{"compound": "alpha-aluminum oxide", "space_group": "No. 167", "system": "complex of a vacant Al site and N substituting for O, charge +4, C1 symmetry, atom: the defect's N, with 3 O as neighbours", "method": "DFT (r2SCAN)", "on-site IFC along the stiffest principal axis (rest of the lattice fixed) [eV/Å²]": 89.1, "second-largest eigenvalue of the single-atom Hessian (all other atoms frozen) [eV/Å²]": 55.8, "on-site force constant along the softest direction (all other atoms fixed) [eV/Å²]": 15.4}
{"compound": "diamond cubic silicon", "space_group": "No. 227", "system": "native Si interstitial, charge 0, Cs but nearly C2v symmetry, atom: the defect's Si, with 6 Si as neighbours", "method": "DFT (r2SCAN)", "remark": "the structure may be metastable in r2SCAN", "on-site IFC along the stiffest principal axis (rest of the lattice fixed) [eV/Å²]": 14.5, "second-largest eigenvalue of the single-atom Hessian (all other atoms frozen) [eV/Å²]": 7.66, "on-site force constant along the softest direction (all other atoms fixed) [eV/Å²]": 4.95}
{"compound": "monoclinic hafnia", "system": "complex of Si substituting for Hf and C substituting for O, charge +2, at a 3-fold site of O, C1 symmetry, atom: the defect's Si, with 4 O and 1 C as neighbours", "method": "DFT (r2SCAN)", "on-site IFC along the stiffest principal axis (rest of the lattice fixed) [eV/Å²]": 38.3, "second-largest eigenvalue of the single-atom Hessian (all other atoms frozen) [eV/Å²]": 29.0, "on-site force constant along the softest direction (all other atoms fixed) [eV/Å²]": 18.7}
{"compound": "2H-WSe2", "space_group": "P63/mmc", "system": "interstitial H next to interstitial H, 2H polytype, at the measured lattice, charge 0, Ci but nearly C2h symmetry, atom: the other of the defect's two H, with 1 H as neighbours", "method": "DFT (r2SCAN)", "on-site IFC along the stiffest principal axis (rest of the lattice fixed) [eV/Å²]": 32.7, "second-largest eigenvalue of the single-atom Hessian (all other atoms frozen) [eV/Å²]": 1.20, "on-site force constant along the softest direction (all other atoms fixed) [eV/Å²]": 0.71, "harmonic ZPE(H) − ZPE(D) [meV]": 57}
{"compound": "zinc-blende Si0.5Ge0.5", "space_group": "No. 216", "system": "complex of a vacant Si site and B substituting for Si, an ordered alloy, charge -1, Cs symmetry, atom: the defect's B, with 4 Ge as neighbours", "method": "DFT (r2SCAN)", "remark": "a nearby empty level may soften the modes too much; another spin is lower in r2SCAN", "on-site IFC along the stiffest principal axis (rest of the lattice fixed) [eV/Å²]": 12.1, "second-largest eigenvalue of the single-atom Hessian (all other atoms frozen) [eV/Å²]": 11.5, "on-site force constant along the softest direction (all other atoms fixed) [eV/Å²]": 8.73}
{"compound": "4H-silicon carbide", "system": "complex of a H interstitial defect and Cl substituting for C, 4H polytype, charge 0, Cs symmetry, atom: the defect's H, with 1 Si as neighbours", "method": "DFT (r2SCAN)", "on-site IFC along the stiffest principal axis (rest of the lattice fixed) [eV/Å²]": 18.1, "second-largest eigenvalue of the single-atom Hessian (all other atoms frozen) [eV/Å²]": 7.10, "on-site force constant along the softest direction (all other atoms fixed) [eV/Å²]": 7.03, "harmonic ZPE(H) − ZPE(D) [meV]": 89}
{"compound": "α-quartz silica", "space_group": "No. 154", "system": "complex of N substituting for O and Mg substituting for Si, charge +1, C1 symmetry, atom: the defect's N, with 1 O and 1 Si as neighbours", "method": "DFT (r2SCAN)", "on-site IFC along the stiffest principal axis (rest of the lattice fixed) [eV/Å²]": 63.2, "second-largest eigenvalue of the single-atom Hessian (all other atoms frozen) [eV/Å²]": 6.93, "on-site force constant along the softest direction (all other atoms fixed) [eV/Å²]": 2.00}
{"compound": "β-silicon nitride", "system": "H interstitial defect, charge -1, Cs symmetry, atom: the defect's H, with 2 Si as neighbours", "method": "DFT (r2SCAN)", "on-site IFC along the stiffest principal axis (rest of the lattice fixed) [eV/Å²]": 15.6, "second-largest eigenvalue of the single-atom Hessian (all other atoms frozen) [eV/Å²]": 11.7, "on-site force constant along the softest direction (all other atoms fixed) [eV/Å²]": 7.58, "harmonic ZPE(H) − ZPE(D) [meV]": 95}
{"compound": "HfZrO4", "space_group": "Pc", "system": "vacancy of O next to interstitial H, polar orthorhombic phase, Hf and Zr in alternate (001) planes, charge -2, at a 3-fold site of O, C1 symmetry, atom: the defect's H, with 2 Zr, 1 Hf and 2 O as neighbours", "method": "DFT (r2SCAN)", "on-site IFC along the stiffest principal axis (rest of the lattice fixed) [eV/Å²]": 9.26, "second-largest eigenvalue of the single-atom Hessian (all other atoms frozen) [eV/Å²]": 4.95, "on-site force constant along the softest direction (all other atoms fixed) [eV/Å²]": 2.10, "harmonic ZPE(H) − ZPE(D) [meV]": 63}
{"compound": "InGaZnO4", "space_group": "P2/m", "system": "N on O's site next to Si on Ga's site, Ga and Zn ordered in rows, charge +1, C1 symmetry, atom: the defect's Si, with 3 O and 1 N as neighbours", "method": "DFT (r2SCAN)", "on-site IFC along the stiffest principal axis (rest of the lattice fixed) [eV/Å²]": 42.8, "second-largest eigenvalue of the single-atom Hessian (all other atoms frozen) [eV/Å²]": 38.3, "on-site force constant along the softest direction (all other atoms fixed) [eV/Å²]": 23.1}
{"compound": "α-gallium nitride", "system": "complex of a H interstitial defect and Fe substituting for Ga, charge 0, Cs symmetry, atom: the defect's H, with 1 N and 1 Fe as neighbours", "method": "DFT (r2SCAN)", "on-site IFC along the stiffest principal axis (rest of the lattice fixed) [eV/Å²]": 34.9, "second-largest eigenvalue of the single-atom Hessian (all other atoms frozen) [eV/Å²]": 2.68, "on-site force constant along the softest direction (all other atoms fixed) [eV/Å²]": 2.55, "harmonic ZPE(H) − ZPE(D) [meV]": 84}
{"compound": "diamond-cubic Ge", "space_group": "Fd-3m", "system": "P on Ge's site, at the measured lattice, charge +1, Td symmetry, atom: the defect's P, with 4 Ge as neighbours", "method": "DFT (r2SCAN)", "on-site IFC along the stiffest principal axis (rest of the lattice fixed) [eV/Å²]": 10.8, "second-largest eigenvalue of the single-atom Hessian (all other atoms frozen) [eV/Å²]": 10.8, "on-site force constant along the softest direction (all other atoms fixed) [eV/Å²]": 10.8}
{"compound": "monoclinic zirconium dioxide", "system": "complex of C substituting for O and C substituting for O, charge 0, at a 4-fold site of O and a 3-fold site of O, C1 symmetry, atom: the other of the defect's two C, with 1 C and 3 Zr as neighbours", "method": "DFT (r2SCAN)", "on-site IFC along the stiffest principal axis (rest of the lattice fixed) [eV/Å²]": 45.0, "second-largest eigenvalue of the single-atom Hessian (all other atoms frozen) [eV/Å²]": 22.7, "on-site force constant along the softest direction (all other atoms fixed) [eV/Å²]": 6.12}
{"compound": "hafnium silicate (HfSiO4)", "space_group": "No. 141", "system": "complex of a vacant O site and F substituting for O, charge +1, C1 symmetry, atom: the defect's F, with 1 Si and 2 Hf as neighbours", "method": "DFT (r2SCAN)", "on-site IFC along the stiffest principal axis (rest of the lattice fixed) [eV/Å²]": 14.9, "second-largest eigenvalue of the single-atom Hessian (all other atoms frozen) [eV/Å²]": 5.87, "on-site force constant along the softest direction (all other atoms fixed) [eV/Å²]": 3.31}
{"compound": "zinc-blende GaAs", "space_group": "F-43m", "system": "Si on Ga's site, charge +1, Td symmetry, atom: the defect's Si, with 4 As as neighbours", "method": "DFT (r2SCAN)", "on-site IFC along the stiffest principal axis (rest of the lattice fixed) [eV/Å²]": 12.1, "second-largest eigenvalue of the single-atom Hessian (all other atoms frozen) [eV/Å²]": 12.1, "on-site force constant along the softest direction (all other atoms fixed) [eV/Å²]": 12.1}
{"compound": "zinc-blende ZnS", "space_group": "F-43m", "system": "S on Zn's site, charge -1, C1 symmetry, atom: the defect's S, with 1 S as neighbours", "method": "DFT (r2SCAN)", "remark": "may depend on the cell's size and k-points", "on-site IFC along the stiffest principal axis (rest of the lattice fixed) [eV/Å²]": 12.4, "second-largest eigenvalue of the single-atom Hessian (all other atoms frozen) [eV/Å²]": 3.66, "on-site force constant along the softest direction (all other atoms fixed) [eV/Å²]": 1.03}
{"compound": "w-aluminum nitride", "system": "complex of a H interstitial defect and Ga substituting for Al, charge +1, Cs symmetry, atom: the defect's H, with 1 N as neighbours", "method": "DFT (r2SCAN)", "remark": "the structure may be metastable in r2SCAN", "on-site IFC along the stiffest principal axis (rest of the lattice fixed) [eV/Å²]": 44.9, "second-largest eigenvalue of the single-atom Hessian (all other atoms frozen) [eV/Å²]": 1.19, "on-site force constant along the softest direction (all other atoms fixed) [eV/Å²]": 0.98, "harmonic ZPE(H) − ZPE(D) [meV]": 79}